1. SnGeSi4 (Imm2): PBEsol arithmetic mean of the Voigt and Reuss shear moduli 49.60 GPa, modulus of elasticity (Hill average) 122.7 GPa
2. Pd3Ru (Pm-3m): PBEsol atomic volume 14 Å³/atom
3. rutile SnO2 (P42/mnm), (001) surface, 4.8 Å film: HSE06@PBE IP 7.6 eV [expt.: SnO2 (P42/mnm): ionisation energy = 7.9 eV (valence band maximum relative to vacuum)]
4. Cu2GeSe4 (I-42m), (101) surface, 4.8 Å film: PET-OMat-S (machine-learned potential) surface energy per unit area 0.2 J m-2
5. alpha-TiO(100) slab (C2/m), 9.7 Å film: r2SCAN mean density of states in a window of roughly ±0.2 eV centred on EF 0.452 states/eV per atom
6. Ga6P5As (P3m1), neutral antisite arsenic on the phosphorus sublattice (site 2 of 5), 36-atom cell: PBEsol mean radial shift ⟨Δr⟩ of the defect's first neighbours (negative if inward) 0.064 Å, maximum displacement of a host atom from its unrelaxed position 0.064 Å
7. Hf2ZrAl (Pmm2): PW91 mean density of states in a window of roughly ±0.4 eV centred on EF 0.941 states/eV per atom
8. AlNiCoTi (P4mm): PBE lowest optical phonon frequency at Γ (imaginary shown as negative) 165.2 cm-1
9. epsilon-InSe (P-6m2), Si substituting for In (site 2 of 2), 1 in 16: vdW-DF-C09 (remark: doubtful: it includes the strain energy of another functional's geometry) substitution energy 1.6 eV
10. Mo2WTaSe8 (P-6m2), neutral molybdenum-site vacancy, 36-atom cell, from the pure elements: PET-OMat-S (machine-learned potential) (remark: doubtful: it includes the strain energy of another functional's geometry) E_f 4.6 eV
11. WZ AlAs: HSE03 calculated VBM–CBM gap 2.2 eV [expt.: AlAs (F-43m): band gap = 2.16 eV (approximate)]
12. Mn2Ba2OSe2F2(100) slab (I4/mmm), 4.2 Å film: revTPSS magnetic moment 1.1 Bohr magnetons per atom